Q: What does HSE06 + spin-orbit coupling give for electron transport in MgCu2SiTeSe3 (No. 8)?
A: The max. power factor/τ (T = 300 K) is 3.0 ×10¹⁰ W/(m K² s), the max. power factor/τ (T = 600 K) is 12 ×10¹⁰ W/(m K² s) and the max. power factor/τ (T = 900 K) is 26 ×10¹⁰ W/(m K² s).

Task: estimate the HSE06 + spin-orbit coupling result for hole carriers in soddyite (U2SiO8·2H2O).
Answer: max. power factor/τ (T = 300 K) 6.8 ×10¹⁰ W/(m K² s), max. power factor/τ (T = 600 K) 12 ×10¹⁰ W/(m K² s) and max. power factor/τ (T = 900 K) 14 ×10¹⁰ W/(m K² s)

Q: What does r²SCAN + spin-orbit coupling give for electron transport in AuLaBaTe2S (No. 63) (remark: The undoped crystal's own electrons and holes change the coefficient by 10 μV/K or more up to 10¹⁸ per cm³ at 900 K, and the second set's often at heavier doping and lower temperature too. Those values hang on the gap, and on giving electrons and holes the same relaxation time. r2SCAN usually makes a gap too narrow)?
A: The max. power factor/τ (T = 300 K) is 5.5 ×10¹⁰ W/(m K² s), the max. power factor/τ (T = 600 K) is 17 ×10¹⁰ W/(m K² s) and the max. power factor/τ (T = 900 K) is 30 ×10¹⁰ W/(m K² s).

Q: What does HSE06 + spin-orbit coupling give for electrons in ScInS2 (R3m)?
A: The max. power factor/τ (T = 300 K) is 23 ×10¹⁰ W/(m K² s), the max. power factor/τ (T = 600 K) is 61 ×10¹⁰ W/(m K² s) and the max. power factor/τ (T = 900 K) is 91 ×10¹⁰ W/(m K² s).

Q: What does r²SCAN + spin-orbit coupling give for hole carriers in InHgAsSe (No. 160) (remark: The undoped crystal's own electrons and holes change the coefficient by 10 μV/K or more up to 10¹⁹ per cm³ at 300 K, up to 10¹⁹ at 600 K and up to 10²⁰ at 900 K, and the second set's often at heavier doping and lower temperature too. Those values, of which some even have their sign reversed, hang on the gap, and on giving electrons and holes the same relaxation time. r2SCAN can close a real gap)?
A: The max. power factor/τ (Seebeck magnitude ≥ 100 μV/K, T = 300 K) is 5.0 ×10¹⁰ W/(m K² s) and the max. power factor/τ (Seebeck magnitude ≥ 100 μV/K, T = 600 K) is 24 ×10¹⁰ W/(m K² s).

Task: estimate the HSE06 + spin-orbit coupling result for electron transport in M-type yttrium tantalate.
Answer: max. power factor/τ (T = 300 K) 15 ×10¹⁰ W/(m K² s), max. power factor/τ (T = 600 K) 31 ×10¹⁰ W/(m K² s) and max. power factor/τ (T = 900 K) 38 ×10¹⁰ W/(m K² s)

Q: What does HSE06 + spin-orbit coupling give for holes in La3ONSe2 (C2/m)?
A: The max. power factor/τ (T = 300 K) is 8.3 ×10¹⁰ W/(m K² s), the max. power factor/τ (T = 600 K) is 13 ×10¹⁰ W/(m K² s) and the max. power factor/τ (T = 900 K) is 17 ×10¹⁰ W/(m K² s).

Task: estimate the HSE06 + spin-orbit coupling result for hole carriers in C4H10CaN2O10 (No. 15) (remark: The holes are so heavy that they may hop rather than move in bands, which the calculation assumes).
Answer: max. power factor/τ (T = 300 K) 2.5 ×10¹⁰ W/(m K² s), max. power factor/τ (T = 600 K) 1.6 ×10¹⁰ W/(m K² s) and max. power factor/τ (T = 900 K) 1.3 ×10¹⁰ W/(m K² s)

Task: estimate the r²SCAN + spin-orbit coupling result for hole carriers in In2BP3O12 (No. 176) (remark: The holes are so heavy that they may hop rather than move in bands, which the calculation assumes).
Answer: max. power factor/τ (T = 300 K) 6.3 ×10¹⁰ W/(m K² s), max. power factor/τ (T = 600 K) 6.8 ×10¹⁰ W/(m K² s) and max. power factor/τ (T = 900 K) 6.7 ×10¹⁰ W/(m K² s)

Q: What does r²SCAN + spin-orbit coupling give for hole carriers in CdBeSi2As4 (No. 82)?
A: The max. power factor/τ (T = 300 K) is 12 ×10¹⁰ W/(m K² s), the max. power factor/τ (T = 600 K) is 43 ×10¹⁰ W/(m K² s) and the max. power factor/τ (T = 900 K) is 75 ×10¹⁰ W/(m K² s).

Q: What does HSE06 + spin-orbit coupling give for hole carriers in WSr2N3 (No. 2)?
A: The max. power factor/τ (T = 300 K) is 10 ×10¹⁰ W/(m K² s), the max. power factor/τ (T = 600 K) is 9.7 ×10¹⁰ W/(m K² s) and the max. power factor/τ (T = 900 K) is 7.7 ×10¹⁰ W/(m K² s).

Q: What does r²SCAN + spin-orbit coupling give for electron transport in ZrSrGeO5 (No. 15)?
A: The max. power factor/τ (T = 300 K) is 3.0 ×10¹⁰ W/(m K² s), the max. power factor/τ (T = 600 K) is 7.8 ×10¹⁰ W/(m K² s) and the max. power factor/τ (T = 900 K) is 13 ×10¹⁰ W/(m K² s).

Q: What does HSE06 + spin-orbit coupling give for electron transport in Zr2N2Se (No. 194)?
A: The max. power factor/τ (T = 300 K) is 5.8 ×10¹⁰ W/(m K² s), the max. power factor/τ (T = 600 K) is 15 ×10¹⁰ W/(m K² s) and the max. power factor/τ (T = 900 K) is 28 ×10¹⁰ W/(m K² s).

Task: estimate the HSE06 + spin-orbit coupling result for electrons in Pt2GeO6 (C2/m).
Answer: max. power factor/τ (Seebeck magnitude ≥ 100 μV/K, T = 300 K) 4.7 ×10¹⁰ W/(m K² s)

Q: What does HSE06 + spin-orbit coupling give for hole carriers in Sn3Ba5 (No. 140)?
A: The max. power factor/τ (T = 300 K) is 5.4 ×10¹⁰ W/(m K² s), the max. power factor/τ (T = 600 K) is 9.8 ×10¹⁰ W/(m K² s) and the max. power factor/τ (T = 900 K) is 7.5 ×10¹⁰ W/(m K² s).

Task: estimate the HSE06 + spin-orbit coupling result for holes in Mg3N2 (R-3c).
Answer: max. power factor/τ (Seebeck magnitude ≥ 100 μV/K, T = 300 K) 12 ×10¹⁰ W/(m K² s)

Task: estimate the r²SCAN + spin-orbit coupling result for hole carriers in SnZnCu2Se3S (No. 8) (remark: The undoped crystal's own electrons and holes change the coefficient by 10 μV/K or more up to 10¹⁹ per cm³ at 300 K, up to 10²⁰ at 600 K and up to 10²⁰ at 900 K, and the second set's often at heavier doping and lower temperature too. Those values, of which some even have their sign reversed, hang on the gap, and on giving electrons and holes the same relaxation time. r2SCAN usually makes a gap too narrow. HSE06 gives these bands a gap of 0.68 eV).
Answer: max. power factor/τ (Seebeck magnitude ≥ 100 μV/K, T = 300 K) 13 ×10¹⁰ W/(m K² s)

Q: What does HSE06 + spin-orbit coupling give for hole carriers in barytocalcite barium calcium carbonate?
A: The max. power factor/τ (T = 300 K) is 7.5 ×10¹⁰ W/(m K² s), the max. power factor/τ (T = 600 K) is 16 ×10¹⁰ W/(m K² s) and the max. power factor/τ (T = 900 K) is 23 ×10¹⁰ W/(m K² s).

Q: What does r²SCAN + spin-orbit coupling give for electron transport in PdTl2Se2 (No. 55) (remark: The undoped crystal's own electrons and holes change the coefficient by 10 μV/K or more up to 10²⁰ per cm³ at 300 K, up to 10²¹ at 600 K and up to 10²¹ at 900 K, and the second set's often at heavier doping and lower temperature too. Those values hang on the overlap, and on giving electrons and holes the same relaxation time. r2SCAN can close a real gap. HSE06 gives these bands a gap of 0.11 eV)?
A: The max. power factor/τ (T = 300 K) is 24 ×10¹⁰ W/(m K² s), the max. power factor/τ (T = 600 K) is 50 ×10¹⁰ W/(m K² s) and the max. power factor/τ (T = 900 K) is 58 ×10¹⁰ W/(m K² s).

Task: estimate the r²SCAN + spin-orbit coupling result for electron transport in Bi2SrO6 (No. 193).
Answer: max. power factor/τ (T = 300 K) 2.6 ×10¹⁰ W/(m K² s), max. power factor/τ (T = 600 K) 7.4 ×10¹⁰ W/(m K² s) and max. power factor/τ (T = 900 K) 13 ×10¹⁰ W/(m K² s)

Task: estimate the HSE06 + spin-orbit coupling result for holes in RbCu2TaTe4 (Ama2).
Answer: max. power factor/τ (T = 300 K) 7.0 ×10¹⁰ W/(m K² s), max. power factor/τ (T = 600 K) 17 ×10¹⁰ W/(m K² s) and max. power factor/τ (T = 900 K) 25 ×10¹⁰ W/(m K² s)

Q: What does r²SCAN + spin-orbit coupling give for holes in Ba2MgAsP (Cmc21)?
A: The max. power factor/τ (T = 300 K) is 7.0 ×10¹⁰ W/(m K² s), the max. power factor/τ (T = 600 K) is 18 ×10¹⁰ W/(m K² s) and the max. power factor/τ (T = 900 K) is 25 ×10¹⁰ W/(m K² s).

Q: What does r²SCAN + spin-orbit coupling give for hole carriers in NbCsN2 (No. 227)?
A: The max. power factor/τ (T = 300 K) is 36 ×10¹⁰ W/(m K² s), the max. power factor/τ (T = 600 K) is 56 ×10¹⁰ W/(m K² s) and the max. power factor/τ (T = 900 K) is 68 ×10¹⁰ W/(m K² s).

Task: estimate the r²SCAN + spin-orbit coupling result for electrons in BaMgSi (Pnma) (remark: The undoped crystal's own electrons and holes change the coefficient by 10 μV/K or more up to 10¹⁸ per cm³ at 300 K, up to 10¹⁹ at 600 K and up to 10²⁰ at 900 K, and the second set's often at heavier doping and lower temperature too. Those values, of which some even have their sign reversed, hang on the gap, and on giving electrons and holes the same relaxation time. r2SCAN usually makes a gap too narrow. HSE06 gives these bands a gap of 0.37 eV).
Answer: max. power factor/τ (T = 300 K) 8.9 ×10¹⁰ W/(m K² s), max. power factor/τ (T = 600 K) 28 ×10¹⁰ W/(m K² s) and max. power factor/τ (T = 900 K) 47 ×10¹⁰ W/(m K² s)